GaAs (space group F-43m), P on Ga's site at the Ga core of the 30° Shockley partial, Burgers vector 1/6⟨112⟩, line along ⟨110⟩, glide plane (111), core structure: glide set, with its core atoms paired along the line, one defect per 16.0 Å of line by HSE06 on r2SCAN geometries (remark: not checked against measurements; includes the potential of a charged line, which depends on the cell) → transition level above the bulk valence band (+2/+1, at the core) 0.90 eV, transition level above the bulk valence band (+1/0, at the core) 0.97 eV
amorphous LaAlO3, one H2 molecule, at one cell's bottleneck, in a ring of 2 Al, 2 La and 4 O atoms, centred 1.13 Å from the nearest atom of the undisturbed glass, closest contact H to O 1.87 Å by PBE0-D3(BJ) on r2SCAN+rVV10 geometries (remark: not checked against measurements; a learned potential made the glass; bonds of the glass change; for the intact gas, which may also react with the glass; a lower site may be missing) → barrier to diffusion (highest point of the easiest path through the glass, relative to the lowest site) 1.23 eV
one Be interstitial in carbon-doped oxide (SiCOH) with one in four bridges being CH2, q = +2 e, Fermi level in mid-gap, arithmetic mean over the global-minimum sites of the cells by r2SCAN (remark: not checked against measurements; the glass is a bond-switching model) → solution energy (against bulk Be) 2.22 eV, solution energy (against a free Be atom) -1.58 eV
clean Si(001)-(2×1) surface, band of the bend of CH bonded to three Si (mixed with the scissor of AsH2 bonded to Si; 3 modes per cell) at the reacting site after the step AsH3(g) → AsH2* + H* (at the two atoms of one dimer (bare Si and bare C)), 2.4 nm² per periodic cell by PBEsol (remark: not checked against measurements; the product may have lower forms; rough, from few k-points) → infrared intensity (per cell, summed over both in-plane directions) 84 km/mol
wurtzite ZnO (space group P63mc), Li on Zn's site next to Si on Zn's site, charge +1, Cs symmetry, local vibrational mode: the 5th highest of 8 found about its light atoms, in a phonon gap by r2SCAN (remark: its lab check passed, but had no case like this; further local modes may be missing) → isotope shift of the harmonic wavenumber (⁶Li in place of ⁷Li at the defect's Li) 3.1 cm-1
pristine Pt(111), O atom (bonded to 3 Pt of the surface) of adsorbed atomic O, 0.94 nm⁻² coverage by r2SCAN+rVV10 → shortest bond length O-Pt (to the surface) 2.02 Å, longest bond length O-Pt (to the surface) 2.03 Å, height above the adsorbate-free surface's top heavy atom 1.1 Å
gaseous TiHF, name: fluorohydridotitanium by binary-encounter-Bethe (BEB) theory on G0W0 levels//ωB97X-D3(BJ) (remark: not checked against measurements) → electron-impact ionization rate coefficient (Maxwellian electrons, kT = 2 eV) 3.4e-16 m³/s, electron-impact ionization rate coefficient (Maxwellian electrons, kT = 3 eV) 2.1e-15 m³/s, electron-impact ionization rate coefficient (Maxwellian electrons, kT = 5 eV) 1.1e-14 m³/s, electron-impact ionization rate coefficient (Maxwellian electrons, kT = 10 eV) 4.6e-14 m³/s
substrate-free ZrO2 film with a thickness of 8 cation layers, cut parallel to the (011) plane of the polar Pca21 crystal, polar axis: c, surface substitution: O by NH, 1 per face, cell area: 38 Å² by one-shot HSE06 on r2SCAN+rVV10 orbitals and geometries (remark: not checked against measurements; it may have no barrier to the lower form; sensitive to the arrangement of H; only metastable; the k-mesh can miss a band edge) → electron affinity (from the bulk band edge, polarization's positive face) 0.73 eV, electron affinity (from the bulk band edge, polarization's negative face) 1.79 eV
amorphous In-Zn mixed oxide with a molar In-to-Zn ratio of 1:5, O atom (neighbours Zn at 1.93 Å (which has 3 O), Zn at 1.94 Å (4 O), Zn at 2.01 Å (4 O), Zn at 2.13 Å (4 O); 1.95 Å from the defect) at an O vacancy (charge +2; the missing O was bonded to 4 Zn; nearest metals Zn at 2.1 Å, Zn at 2.4 Å, Zn at 2.5 Å, Zn at 3.1 Å and Zn at 3.2 Å) by HSE06 on r2SCAN geometries (remark: such values missed their lab check; a learned potential made the glass; includes a lasting rearrangement of the glass; the sign means little, as η is near 1) → quadrupole coupling C_Q of ¹⁷O 1.78 MHz, field-gradient asymmetry η 0.94
antipolar orthorhombic (Pbca) HfO2 with N on 3.12% of the anion sites and compensating vacancies on 1.56% of the O sites, clamped to the polar phase's (111) plane at 0% biaxial strain, in its own lowest orientation, Hf32O61N2 cell by LDA (remark: not checked against measurements) → shortest edge of the pseudocubic cell 4.958 Å, middle edge of the pseudocubic cell 5.028 Å, longest edge of the pseudocubic cell 5.174 Å
amorphous In-Ga-Zn oxide (In:Ga:Zn = 1:3:2), O atom (bonded to 1 Ga and 3 Zn; 2.96 Å from the defect) at an O vacancy (charge 0; the missing O was bonded to 1 Ga and 3 Zn; nearest metals Zn at 1.2 Å, Ga at 1.4 Å, Zn at 3.0 Å, Zn at 3.2 Å and Ga at 3.2 Å) by r2SCAN (remark: such values missed their lab check; a learned potential made the glass; includes a lasting rearrangement of the glass) → quadrupole coupling C_Q of ¹⁷O 2.57 MHz, field-gradient asymmetry η 0.29
wurtzite GaN (space group P63mc), Li on Ga's site next to Sc on Ga's site, charge -2, Cs symmetry, local vibrational mode: the 9th highest of 9, in a phonon gap by r2SCAN (remark: its lab check passed, but had no case like this) → isotope shift of the harmonic wavenumber (⁶Li in place of ⁷Li at the defect's Li) 9.7 cm-1, isotope shift of the harmonic wavenumber (¹⁵N in place of ¹⁴N at an N 2.05 Å from the defect's Li) -3.6 cm-1